Formula & Space group & Case & Theory & Remark & Result \\
\hline
dissociative electron ionization of gas-phase YCl$_3$(thf) in which the charge goes to the released oxolane, with neutral YCl$_3$ and 2 outgoing electrons & - & thf: tetrahydrofuran & ωB97M-V//ωB97X-D3(BJ) & not checked against measurements & minimum energy thermochemically required for the reaction at 0 K 10.82 eV \\
PtAl2 & Fm-3m & fluorite-type structure, under a constant hydrostatic pressure of 4 GPa, in shear on (001) along [110], other stresses relaxed, stress and strain counted from the hydrostatic state & DFT (r2SCAN) & past the first instability in r2SCAN & volume strain ε$_V$ under 31.5% applied shear strain -3.5 %; volume strain ε$_V$ under 35% applied shear strain -4.8 % \\
bare (001)-oriented monoclinic WO$_3$ surface & - & ordered monolayer of the phosphonic acid C6H6F9O3P (R-PO(OH)2 → RPO3H* + H*, R = 1H,1H,2H,2H-perfluorohexyl, H* on a surface anion), molecules packed at 3.69 per nm², 2 to a cell & r2SCAN+rVV10 on rev-vdW-DF2 geometries & not checked against measurements; protons moved, so the layer isn't quite the equation's product & ΔE$_{rxn}$ per molecule (vs uncoated surface + gas, negative if favourable) -2.60 eV \\
second transition state in the aqueous cleavage of the Sn-O bond of Sn(CH3)(OH)2-OSn(OH)2CH3 (a cluster model of a tin-oxo resist) by HBr & - & 3 further explicit waters, etchant at 1 mol/L, its parts already together, a path on which the metal first binds the new group; at this point: Sn-O breaks & ωB97M-V/SMD//B3LYP-D4 & - & Wiberg bond index (WBI) for the Sn-O bond to the departing group 0.06; net atomic charge of the tin centre from intrinsic atomic orbitals 1.67 e; IAO charge q(O) of the leaving atom -0.91 e \\
low-density amorphous structure of InGaZnO$_4$ at 4.75 grams per cubic centimetre & - & O atom (bonded to 3 In; 3.38 Å from the defect) at an O vacancy with one H 3.0 Å away (charge -1; as H on metal; the missing O was bonded to 2 In and 1 Zn; the metals nearest to the vacant site are In at 1.4 Å, In at 2.4 Å, Zn at 2.6 Å, Ga at 3.1 Å and In at 3.7 Å) & DFT (r2SCAN) & not checked against measurements; a learned potential made the glass; metals trap two of the electrons, and in HSE06 such forms are almost never as stable as charge +1; without the cell's charged background, about 0.2 eV higher per unit of positive charge; with the core hole its sign may differ & O 1s binding energy shift in the initial-state approximation, relative to the O mean in the pristine film -0.06 eV; defect-induced initial-state shift in the O 1s binding energy of the same atom -0.09 eV \\
m-phase HfO$_2$ (P21/c) containing calcium at 3.12% and molybdenum at 3.12% of all cations & - & σ = 0, single SQS configuration, Hf$_{30}$CaMoO$_{64}$ & DFT (LDA) & not checked against measurements & calculated electronic band gap (counting any defect levels) 1.65 eV \\
initially bare tetragonal SrTiO3(001), SrO-ended, after replacing 9.9 O per nm² by 2 F each & - & 1.21 nm² cell & r2SCAN+rVV10 & a rebuilt layer, which a real surface needn't reach & valence band maximum of the slab's upper half relative to vacuum -5.76 eV; conduction band minimum of the slab's upper half relative to vacuum -2.78 eV \\
α-aluminium oxide & R$\bar{3}$c, No. 167 & Al-site La, most stable configuration of each charge state & HSEsol & not checked against measurements & defect relaxation volume in charge state +2 at E$_F$ = E$_{VBM}$ 19.2 Å³; Ω$_{rel}$ for q = +2 with E$_F$ at the conduction-band minimum 35.1 Å³ \\
the reaction CH3CO* → CH3C* + O* on Rh(100) & - & - & optB88-vdW//rev-vdW-DF2 & the same calculation in rev-vdW-DF2 missed its lab check & activation energy from the adsorbed reactant 0.93 eV \\
Si(100)-(2×1):F with one F on each dimer atom & - & etch step F(g) → F (on the site's own Si), with the surface's Ge-Si (the named bond) parted (the first reaction of F• near the Si-Ge back bond of (*Ge)2(*SiF)SiF; Ge in place of two of the site's Si neighbours), 1.18 nm² slab cell & RPBE//r2SCAN+rVV10 & not checked against measurements; its electronic state is in doubt & reaction energy from the separated reactants to the product -3.54 eV \\
amorphous InGaO_x (In/Ga = 1/1) & - & Ga atom (bonded to 4 O at 1.82 to 2.01 Å), quenched, defect-free, sample ID 7 & LAK on r2SCAN geometries & such values missed their lab check; a learned potential made the glass & C_Q(⁷¹Ga) 24.2 MHz \\
amorphous In-Zn oxide (In:Zn = 1:3) & - & O atom (bonded to 1 In and 3 Zn; 1.96 Å from the defect) at two interstitial H from a split H2 (charge 0; as one H on metal and a hydroxyl; the metals nearest to either H are Zn at 1.6 Å, Zn at 1.7 Å, Zn at 2.5 Å, Zn at 2.5 Å and In at 2.7 Å) & HSE06 on r2SCAN geometries & such values missed their lab check; a learned potential made the glass; includes a lasting rearrangement of the glass & nuclear quadrupole coupling constant C_Q of ¹⁷O 4.85 MHz \\
reaction Co(tmeda)Cl2(g) + 2/3 Al(CH3)3(g) → Co(s) + 2/3 AlCl3(g) + CH3N(CH3)CHCHN(CH3)CH3(g) + 2 CH4(g) & - & tmeda: tetramethylethylenediamine & RPBE//rev-vdW-DF2 & this method missed its lab check, putting depositions too far uphill & electronic energy of reaction -1.95 eV; Δ$_r$G at 200 °C, p$_i$ = 1 bar for every gas -3.24 eV; Δ$_r$G at 300 °C, p$_i$ = 1 bar for every gas -3.48 eV; Δ$_r$G at 400 °C, p$_i$ = 1 bar for every gas -3.71 eV \\
Ar at the Cu(111)/β-Si$_3$N$_4$(0001) coincidence interface & - & 0.50 nm² of interface per solute atom, surface cell ratio 9:1, relative rotation 0°, residual Si$_3$N$_4$ strain -0.3% / -0.3% & DFT (r2SCAN) & not checked against measurements; an idealized interface, with no sites tried inside the Si3N4; the conductor would break within itself first; the fracture surfaces are metastable; includes a transfer of charge that parted faces wouldn't have & E$_{seg}$^FS, solute from a bulk substitutional site in Cu to the Si$_3$N$_4$ fracture surface (negative = binding) -6.07 eV \\
amorphous InGaZnO_x (In/Ga/Zn molar ratio 4/2/3) & - & In atom (neighbours O at 2.11, 2.12, 2.13, 2.18, 2.19 and 2.36 Å; nearest metal Zn at 3.12 Å; 7.28 Å from the defect) at an O vacancy holding one H (charge 0; as H on metal; the missing O was bonded to 1 In, 1 Ga and 1 Zn; nearest metals Ga at 2.1 Å, Zn at 2.2 Å, In at 2.5 Å, Zn at 3.0 Å and Zn at 3.5 Å) & DFT (r2SCAN) & a learned potential made the glass; it may ionize in a larger cell; this form is never the stable one in HSE06 & s contribution to the local spin moment in the PAW sphere 0.002 electrons; l = 1 projected spin population in the atom's PAW augmentation sphere 0.001 electrons; d-orbital spin population in the atom's PAW sphere 0.000 electrons \\
gaseous CrH2 & - & name: chromium dihydride & G0W0@ωB97X-D3(BJ)//ωB97X-D3(BJ) & not checked against measurements & negative of the energy of occupied level 7 relative to vacuum, counted from the highest, degenerate levels grouped 11.2 eV \\